First-principles data

Task: estimate the PBE result for La$_2$FeAlO$_6$ (space group P4/mmm, tetragonal) (remark: doubtful).
Answer: largest local magnetic moment (spin contribution) 2.198 Bohr magnetons

Q: What does LDA give for Ba$_2$VNbO$_6$ (space group P4/mmm, tetragonal) (remark: doubtful)?
A: The largest local magnetic moment (spin contribution) is 0.000 Bohr magnetons.